Calculated properties

At the PBEsol level, HgZn4S3Se2 (space group I-4m2) shows a Debye characteristic temperature from elastic data of 266.9 K. According to PET-OMat-S (machine-learned potential), Hg2Pt2Ga (space group C2/c, monoclinic) has a Debye characteristic temperature from elastic data of 159.2 K. According to r²SCAN, Rb3ClBr2 (space group P-3m1, trigonal) has a Debye characteristic temperature from elastic data of 149.6 K. According to r²SCAN, MgNi2 (space group Pnma) has a Debye characteristic temperature from elastic data of 436.5 K.